According to rev-vdW-DF2, AlCl/RhAl(110) with mixed Al/Rh termination has a ΔZPE_ads of 0.05 eV, a q_Bader(ads) of 0.92 e, a ΔΦ upon adsorption (1 adsorbate per 1.01 nm²) of 0.31 eV and a highest harmonic vibrational frequency of the adsorbate of 562 cm-1.

At the rev-vdW-DF2 level, Al(CH₃)₂Cl/IrAl(110) with mixed Al/Ir termination shows a ΔZPE_ads of 0.05 eV, a q_Bader(ads) of 0.33 e, a ΔΦ upon adsorption (1 adsorbate per 1.02 nm²) of -0.15 eV and a highest harmonic vibrational frequency of the adsorbate of 3015 cm-1.